Relaxed structures from a DFT study of the aqueous cleavage of the Ti-N bond of TiF3-NH2 (a cluster model of the oxidised surface of a nitride of Ti) by HF2⁻; 3 further explicit waters

They can include metastable forms and fragments. Learned potentials proposed many of the starting structures.

The reactants' complex (5 F, 9 H, 1 N, 3 O and 1 Ti atoms, charge -1, singlet), relaxed in B3LYP-D4 in a continuum of water:
19
pbc="F F F"
F -2.496 2.759 -0.139
Ti -1.7 1.137 0.288
F -2.953 0.828 1.637
F -1.81 -0.687 -0.195
N -0.917 1.301 -1.77
F 1.441 -0.613 -2.14
F 1.718 0.787 2.252
O -0.238 1.422 1.079
O 0.455 -2.079 -0.507
O 1.818 -1.895 1.819
H -0.593 2.25 -1.973
H -0.129 0.667 -1.949
H -1.64 1.083 -2.462
H 1.049 -1.253 -1.436
H 1.859 -0.932 2.017
H -0.414 -1.652 -0.329
H 2.742 -2.174 1.727
H 0.849 1.08 1.732
H 0.961 -2.029 0.35

The products' complex (5 F, 9 H, 1 N, 3 O and 1 Ti atoms, charge -1, singlet), relaxed in B3LYP-D4 in a continuum of water:
19
pbc="F F F"
F 1.493 0.266 0.99
Ti -0.097 0.089 2.063
F 0.364 1.748 2.847
F 0.871 -0.84 3.36
N 1.146 0.044 -1.725
F -1.065 0.956 0.672
F -1.64 0.063 3.124
O -0.703 -2.063 -1.407
O -0.673 2.261 -1.643
O -0.529 -1.592 1.213
H -0.871 1.889 -0.753
H 0.492 -0.772 -1.78
H 1.928 -0.067 -2.376
H -0.699 -1.912 -0.419
H -1.598 -1.828 -1.695
H 1.481 0.11 -0.742
H -0.278 3.129 -1.469
H 0.611 0.911 -1.932
H -0.232 -2.394 1.67

An intermediate (5 F, 9 H, 1 N, 3 O and 1 Ti atoms, charge -1, singlet), relaxed in B3LYP-D4 in a continuum of water:
19
pbc="F F F"
F 0.884 1.725 -1.607
Ti -0.293 0.386 -2.095
F -1.377 -1.099 -2.231
F 0.606 -0.001 -3.645
N 1.172 -0.981 -1.104
F -1.504 1.538 -2.843
F -1.739 -1.313 1.142
O -0.339 -0.503 3.162
O -1.034 0.552 -0.217
O 0.303 1.761 1.775
H 0.714 -1.812 -0.72
H 1.649 -0.518 -0.326
H 0.182 0.968 2.359
H -0.878 -0.891 2.412
H 0.389 -1.126 3.306
H -0.514 1.099 0.434
H -1.374 -0.291 0.336
H 1.257 1.814 1.611
H 1.895 -1.308 -1.75

An intermediate (5 F, 9 H, 1 N, 3 O and 1 Ti atoms, charge -1, singlet), relaxed in B3LYP-D4 in a continuum of water:
19
pbc="F F F"
F -3.074 2.214 -0.222
Ti -2.05 0.754 0.204
F -0.766 1.748 1.149
F -0.972 0.909 -1.338
N -0.729 -0.984 0.676
F -2.908 0.375 1.793
F -3.111 -0.474 -0.68
O 1.93 1.309 1.64
O 1.032 -0.628 -2.285
O 2.653 -0.773 -0.078
H 0.297 -0.041 -2.001
H -0.901 -1.334 1.622
H 0.266 -0.751 0.619
H 0.981 1.466 1.47
H 2.17 0.566 1.041
H -0.89 -1.765 0.035
H 1.445 -0.173 -3.035
H 2.533 -1.664 0.286
H 2.094 -0.752 -0.895

The reactants' complex (5 F, 9 H, 1 N, 3 O and 1 Ti atoms, charge -1, singlet), relaxed in B3LYP-D4 in a continuum of water:
19
pbc="F F F"
F -2.617 -0.976 1.134
Ti -1.017 -1.485 0.268
F -0.81 -2.976 1.335
F -1.892 -2.344 -1.095
N -1.412 0.438 -0.811
F 2.294 0.477 -1.156
F 0.822 1.419 -2.697
O 1.729 1.421 1.226
O 0.645 -1.437 -0.435
O -0.225 -0.232 1.82
H -1.406 1.224 -0.155
H -0.74 0.67 -1.551
H -2.342 0.422 -1.237
H 1.495 1.018 -2.029
H -0.891 0.265 2.32
H 2.026 1.114 0.33
H 0.536 0.399 1.623
H 2.501 1.325 1.804
H 1.303 -0.743 -0.695
